First-principles data

| formula | case | theory | remark | result |
|---|---|---|---|---|
| gaseous GaCl2(OH)⁻ | doublet, anion of: dichloro(hydroxo)gallium | ωB97X-D3(BJ) | - | E_ZPE 0.408 eV; lowest harmonic wavenumber ν̃_min 101 1/cm; highest normal-mode frequency (harmonic) 3877 1/cm |
| gaseous Te(iPr)F | name: fluoro(isopropyl)tellurium | ωB97X-D3(BJ) | - | E_ZPE 2.614 eV |
| gaseous GeCl2I2⁺ | doublet, cation of: dichlorodiiodogermane | ωB97X-D3(BJ) | - | E_ZPE 0.125 eV; lowest harmonic wavenumber ν̃_min 76 1/cm; highest normal-mode frequency (harmonic) 522 1/cm |
| gaseous TaBr2 | name: tantalum dibromide | ωB97X-D3(BJ) | a ground state's spin is unsure | E_ZPE 0.035 eV |
| gaseous CrOBr2⁺ | doublet, cation of: dibromooxochromium | ωB97X-D3(BJ) | - | E_ZPE 0.146 eV |
| gaseous GeMe(NMe2) | name: (dimethylamido)(methyl)germanium | ωB97X-D3(BJ) | - | E_ZPE 3.236 eV |
| gaseous ZnMeF | name: fluoro(methyl)zinc | ωB97X-D3(BJ) | - | E_ZPE 1.026 eV; lowest harmonic wavenumber ν̃_min 146 1/cm; highest normal-mode frequency (harmonic) 3154 1/cm |
| gaseous NbF4(NCO)⁻ | doublet, anion of: tetrafluoro(isocyanato)niobium | ωB97X-D3(BJ) | - | E_ZPE 0.562 eV; lowest harmonic wavenumber ν̃_min 39 1/cm; highest normal-mode frequency (harmonic) 2326 1/cm |
| gaseous IrH⁺ | quartet, cation of: iridium monohydride | ωB97X-D3(BJ) | - | E_ZPE 0.143 eV; harmonic wave number ν̃_harm 2312 1/cm |
| gaseous InMe2(nPr)⁻ | doublet, anion of: dimethyl(propyl)indium | ωB97X-D3(BJ) | - | E_ZPE 4.399 eV |
| gaseous TaF(NH2)⁻ | triplet, anion of: amidofluorotantalum | ωB97X-D3(BJ) | a ground state's spin is unsure | E_ZPE 0.658 eV; lowest harmonic wavenumber ν̃_min 63 1/cm; highest normal-mode frequency (harmonic) 3661 1/cm |
| gaseous BCl(OH2)⁺ | doublet, cation of: aquachloroboron | ωB97X-D3(BJ) | - | E_ZPE 0.798 eV; lowest harmonic wavenumber ν̃_min 326 1/cm; highest normal-mode frequency (harmonic) 3721 1/cm |
| gaseous MoF4(OH)⁺ | singlet, cation of: tetrafluoro(hydroxo)molybdenum | ωB97X-D3(BJ) | a structure keeps a stray imaginary mode | E_ZPE 0.593 eV; highest normal-mode frequency (harmonic) 3706 1/cm |
| gaseous InMe2(CH2tBu)⁺ | doublet, cation of: dimethyl(neopentyl)indium | ωB97X-D3(BJ) | - | E_ZPE 6.000 eV |
| gaseous IrFCl3⁻ | triplet, anion of: trichlorofluoroiridium | ωB97X-D3(BJ) | - | E_ZPE 0.150 eV; lowest harmonic wavenumber ν̃_min 35 1/cm; highest normal-mode frequency (harmonic) 591 1/cm |
| gaseous Ag(PF3)⁻ | singlet, anion of: (trifluorophosphine)silver | ωB97X-D3(BJ) | - | E_ZPE 0.230 eV; lowest harmonic wavenumber ν̃_min 43 1/cm; highest normal-mode frequency (harmonic) 826 1/cm |